DFT results

According to r2SCAN+rVV10, a (10$\bar{1}$0) slab in vacuum with 6 cation layers cleaved from bulk wurtzite ZnO (space group P6_3mc) (2×1 cell, with 1 × (O replaced by 2 F) on each face per 34 Å² cell) (remark: not checked against measurements; the k-mesh can miss a band edge) has an ionization energy averaged over both surfaces of 7.12 eV, an E$_{ea}$ averaged over the two sides of 5.63 eV and a calculated band gap (counting any surface states) of 1.5 eV.
At the RPBE//r2SCAN+rVV10 level, the removal of one surface atom as Mo(g) on clean Mo(100) surface after uptake of 15.2 N atoms/nm² (0.79 nm² cell) (remark: not checked against measurements; a rebuilt layer, which a real surface needn't reach; an upper bound; r2SCAN+rVV10's magnetism here may be an artefact) shows an E$_{rem}$, lowest value among the sites found, any ligands sourced from the surface of 5.13 eV.
At the DD-PBE0 on HSE06 geometries level, a substitutional rhenium impurity in Si (charge +1, spin 1, about Td symmetry, nucleus: Si with 4 Si at 2.35 to 2.37 Å, 3.88 Å from the atom with the most spin, mean of 12 alike) (remark: the isotropic part lacks core polarization) shows a ²⁹Si Fermi contact term of -12.9 MHz and an axial spin-dipolar term b of the ²⁹Si A-tensor (A∥ = a$_{iso}$ + 2b) of -1.89 MHz.
According to rev-vdW-DF2//r2SCAN+rVV10, the reaction Al(NMe2)* + F* + Ga(NMe2)3(g) → Al(NMe2)2* + GaF(NMe2)2(g) at a top Al atom (originally bonded to 5 F) on α-AlF$_3$(01$\bar{1}$2), five-coordinated site (1.92 nm² cell) (remark: not checked against measurements; a state may be metastable) has a reaction energy of the ligand's uptake of 0.84 eV.
At the RPBE//r2SCAN+rVV10 level, the reaction O-H* + MoCl5 → O-MoCl4* + HCl (first ligand exchange) on hydroxylated (101) surface of α-cristobalite SiO$_2$, 4.9 OH nm⁻², all single silanols (1.63 nm² cell) (remark: r2SCAN+rVV10 missed its lab check on barriers) shows a ΔE‡ (from the adsorbed state) of 0.65 eV, an apparent activation energy (TS relative to the separated reactants) of 1.03 eV, an E$_a$,rev (from an intermediate) of 0.65 eV and an effective energy barrier including the desorption step (largest climb from any state to any later state) of 1.03 eV.
According to ωB97M-V//ωB97X-D3(BJ), the gas-phase ion-pair formation e⁻ + HfCp2F2 → HfCp2F⁺ + F⁻ + e⁻ (remark: not checked against measurements) has a thermodynamic threshold energy at 0 K of 8.73 eV.
At the PBE0-D3(BJ)/SMD//B3LYP-D4 level, germanium Ge-Ge bond oxidation (aqueous, oxidizer H$_2$O$_2$, cluster model GeH$_2$F-GeH$_3$) (3 further explicit waters, etchant at 1 mol/L, multistep oxidation) (remark: this method missed its lab check; ωB97M-V's barriers for Ge and SiGe are far above those from measured etch rates) shows an overall free-energy barrier ΔG‡ (25 °C, largest climb from the reactants or any earlier minimum) of 117.4 kJ mol⁻¹ and a common logarithm of the transition-state theory (TST) rate per bond per second in 1 molar etchant at 25 °C of -7.8.
At the r2SCAN ΔSCF level, an In atom (neighbours O at 2.06, 2.07, 2.28, 2.29 and 2.40 Å; nearest metal Ga at 3.21 Å; 1.85 Å from the defect) at an O vacancy (charge +2; the missing O was bonded to 1 In, 1 Ga and 1 Zn; nearest metals In at 1.9 Å, Zn at 2.0 Å, Ga at 2.5 Å, Ga at 3.1 Å and Ga at 3.3 Å) in amorphous phase of InGaZnO$_4$ (270 K/ps quench) (remark: not checked against measurements; a learned potential made the glass; without the cell's charged background, about 0.2 eV higher per unit of positive charge) shows an In 3d core-level shift (CLS) from the mean In binding energy in the pristine film of 0.35 eV.
According to DFT-r2SCAN, the Σ51 (551)[1-10] symmetric tilt grain boundary in CsCl-type RhAl has a radius of the largest interstitial hole, to the nearest nucleus of 2.20 Å.
At the r2SCAN-D4//ωB97X-D3(BJ) level, the gas-phase ion-pair formation e⁻ + MgH(OiPr) → MgH⁻ + OiPr⁺ (rearranged) + e⁻ (remark: not checked against measurements) shows a thermodynamic threshold energy at 0 K of 8.92 eV.
At the DFT-HSE06 level, an aluminum vacancy defect in θ-Al$_2$O$_3$ (charge 0, spin 3/2, on the Al site with 4 O at a mean 1.77 Å, about C2 symmetry) (remark: the ground state is unsure) shows a N↑ − N↓ summed over all Al atoms of -0.04 electrons and a N↑ − N↓ summed over all O atoms of 3.04 electrons.
At the r2SCAN+rVV10 level, SiMe3(NMe2) adsorbed on bare monoclinic HfO2(001) (coverage 0.95 per nm², intact) (remark: the surface is metastable, as it has a lower form; a bond of the surface opens) shows a shortest interfacial N-Hf bond, adsorbate N to substrate Hf of 2.36 Å, a largest change in Si-N bond length on adsorption of 0.108 Å, a largest change in C-N bond length on adsorption of 0.042 Å and a largest change in Si-C bond length on adsorption of 0.011 Å.
According to optB88-vdW//rev-vdW-DF2, Co(CO)$_3$(NO) on Al/Co-terminated CoAl(110) (remark: the same calculation in rev-vdW-DF2 missed its lab check on binding energies; some starts fell apart, so it may be short-lived) has a free energy of adsorption with harmonic vibrational contributions at 200 °C and 10 Pa of -1.47 eV, a free energy of adsorption with harmonic vibrational contributions at 300 °C and 10 Pa of -1.18 eV and a free energy of adsorption with harmonic vibrational contributions at 400 °C and 10 Pa of -0.89 eV.
At the LAK on r2SCAN geometries level, a Zn atom (bonded to 5 O; to 6 O without the defect; 3.69 Å from the defect) at interstitial H (charge -1; as a hydroxyl; nearest metals In at 2.5 Å, In at 2.6 Å, In at 2.6 Å, In at 2.7 Å and Zn at 3.4 Å) in amorphous InGaZnO_x (In/Ga/Zn molar ratio 5/1/3) (remark: such values missed their lab check; a learned potential made the glass; it may ionize in a larger cell; metals trap two of the electrons, and in HSE06 such forms are almost never as stable as charge +1; includes a lasting rearrangement of the glass) shows a ⁶⁷Zn quadrupolar coupling constant C_Q of 24.2 MHz.
According to DD-PBE0 on HSE06 geometries, a silicon-on-tin substitution in rutile SnO$_2$ in P4$_2$/mnm, tetragonal (charge +1, spin 1/2, about C2v symmetry, nucleus: O with 1 Si at 2.13 Å and 2 Sn at 2.24 Å, with the most spin) has a ¹⁷O A$_{iso}$ of -52.6 MHz, an anisotropic part b of the ¹⁷O hyperfine interaction (A∥ = a$_{iso}$ + 2b) of -130 MHz, an oxygen-17 quadrupole coupling constant (QCC) of -12.5 MHz and a N↑ − N↓ in the atom's Voronoi cell of 0.883 electrons.
At the r2SCAN-D4//ωB97X-D3(BJ) level, the gas-phase dissociation SiCl3(dmae) → SiCl2(dmae) + Cl (dmae: 2-dimethylaminoethoxo) (remark: not checked against measurements) shows a bond cleavage energy at 0 K of 4.36 eV.